Calculated properties

crystal; symmetry; case; method; remark; result; experimental value
LiRuGa2; Fm-3m; (110) surface, 8.6 Å film; optB88-vdW; doubtful: it includes the strain energy of another functional's geometry; surface energy 1.04 J m⁻²; -
Mg2ZnO3; Immm; (001) surface, 4.5 Å film; GGA-PBEsol; -; calculated lowest direct bandgap 0.404 eV; -
ordered Ba₀.₅Sr₀.₅Mg; -; slab model of the (010) surface, film thickness ~8 Å, plane indexed on the ordered lattice; GGA-PBEsol; -; calculated band gap 0.00 eV; -
D022 TiAl3; I4/mmm; -; r2SCAN meta-GGA; -; "electronic density of states near the Fermi level (within about 0.2 eV) 0.405 states/eV per atom; mean Fermi speed 4.998 10⁵ m/s"; -
CaPd2Ge2; I4/mmm; (100) surface, 8.7 Å film; r2SCAN meta-GGA; doubtful: it includes the strain energy of another functional's geometry; surface energy 1.07 J m⁻²; -
WMoC; P3m1; (112̄0) facet, film 4.5 angstroms in thickness; GGA-PBEsol; -; surface energy 3.51 J m⁻²; -
A15 Mo₃Ga; -; neutral Mo-site vacancy, Mo-rich case, periodic cell with 32 atoms; DFT-LDA; doubtful: it includes the strain energy of another functional's geometry; E_f 3.50 eV; -
As2S3; C2/m; -; PET-MAD-S 1.6+D3(BJ) (machine-learned potential); doubtful: it relaxed to a cell whose proportions differ from the given one's by over 8%; maximum zone-centre vibrational frequency of the computational cell 379.6 cm^-1; -
ordered Ga₀.₇₅Al₀.₂₅Sb; Cm; -; GGA-PBEsol; -; cell volume per atom 28.7 Å³/atom; -
Y₃Au₂; P4/mbm; neutral Au-site vacancy, supercell of 30 atoms; r2SCAN meta-GGA; -; electronic density of states near the Fermi level (within about 0.4 eV) 1.062 states/eV per atom; -
YScAl₂Ga₂N₆; Pmm2; -; GGA-PBE; -; "density ρ 5.366 g/cc; mean nearest-neighbour distance 2.086 Å; cell parameter a 3.065 Å; b 4.510 Å; unit cell dimension c 9.208 Å; average distance d_avg from Sc to the 6 nearest atoms 2.232 Å"; -
NbWMo₂; Cmmm; -; PET-OMat-S (machine-learned potential); -; "Hill shear modulus 97.13 GPa; VRH Young's modulus 256.9 GPa; Poisson's ratio (Hill) 0.323; polycrystalline longitudinal sound velocity 5.599 km/s; transverse wave speed c_T in a polycrystalline solid 2.866 km/s; Debye temperature from elastic constants 375.8 K"; -
BAl₃P₄; Cc; -; r2SCAN+D3(BJ); doubtful: it includes the strain energy of another functional's geometry; formation energy -0.51 eV/atom; -
C11b molybdenum disilicide; -; (1 0 0) facet, film 4.8 angstroms in thickness; GGA-PBEsol; -; E_vac − E_F 4.82 eV; MoSi2 (I4/mmm): work function = 4.73 eV
4H-Ag; P63/mmc; -; GGA-PBEsol; -; "electronic density of states near the Fermi level (within about 0.2 eV) 0.270 states/eV per atom; mean Fermi speed 13.61 10⁵ m/s"; -
Heusler Ru₂FeSn; -; (1 1 0) facet, film 6.5 angstroms in thickness; r2SCAN meta-GGA; -; magnetic moment 1.10 μB per atom; -
ordered Sn₀.₂₅Si₀.₇₅; R3̄m; neutral Si-site vacancy (next to 1 Si and 3 Sn), supercell of 32 atoms; r2SCAN meta-GGA; -; electronic density of states near the Fermi level (within about 0.4 eV) 0.162 states/eV per atom; -
MoSeTe; Cm; 2D form, layer count 1; r2SCAN meta-GGA; doubtful: it includes the strain energy of another functional's geometry; formation energy -0.50 eV/atom; -
Zr₂SSe₂Te; P3m1; Ta dopant on a Zr site (6-fold site), 1/8 substitution; r2SCAN meta-GGA; doubtful; net μ_spin per cell 1.09 Bohr magnetons; -
Mo₃SeS₅; -; 2D form; GGA-PBE; doubtful; conduction band minimum below the vacuum level 4.34 eV; -
paraelectric antimony sulfoiodide; -; Sn dopant on a Sb site, 1/8 substitution; r2SCAN+D3(BJ); -; energy of substitution 0.25 eV; -
TaTi₇Si₈; Pmmm; Mg dopant on a Ti site (site 5 of 5), 1/14 substitution; MACE-MPA-0 (machine-learned potential); -; energy of substitution 1.39 eV; -
tetragonal LaC2; I4/mmm; (001) surface, 9.8 Å film; r2SCAN+D3(BJ); doubtful: it includes the strain energy of another functional's geometry; surface energy 1.06 J m⁻²; -
β-BaZn₂As₂; -; (1 0 1) facet, film 11.7 angstroms in thickness; r2SCAN+D3(BJ); -; ionization potential 4.62 eV; -